Q: What does PBE+D4 give for rock-salt RbF (Fm-3m) (-2% biaxial strain in the (110) plane)?
A: The energy relative to the unstrained structure is 2.941 meV/atom and the mean in-plane normal stress in the tension-positive convention is -1.033 GPa.

Q: What does RPBE give for transjordanite (Ni2P)?
A: The electronic density of states near the Fermi level (within about 0.2 eV) is 0.637 states/eV per atom.

Q: What does DFT (LDA) give for ordered Ga0.75Al0.25Sb (#25)?
A: The cell volume per atom is 28.0 A^3/atom.

Q: What does DFT-PBE give for Li2GaAlO4 (#20) (-2% biaxial strain in the (001) plane)?
A: The cell volume per atom is 10.9 A^3/atom.

In the lab, MgTe (F-43m) shows a band gap of 3.4 eV (zincblende, direct, low temperature).
Task: estimate the DFT-r2SCAN result for MgTe (#216).
Answer: calculated Eg^dir 3.106 eV

Task: estimate the DFT-PBEsol result for cubic perovskite KMnF3 (remark: not the ground state).
Answer: ΔHf -2.46 eV atom⁻¹

Task: estimate the DFT-PBE result for NbV2Pd5Ni4 (#59).
Answer: ΔHf -0.22 eV atom⁻¹

Q: What does PET-OMat-S (machine-learned potential) give for AuCuV2Te4 (#187) (remark: without LO-TO splitting)?
A: The highest phonon wavenumber at q = 0 (without LO–TO splitting) is 262 1/cm.